formula  space group  functional  B_0 [GPa]
Cd9Li  Pmmm  PET-MAD-S 1.6 (machine-learned potential)  50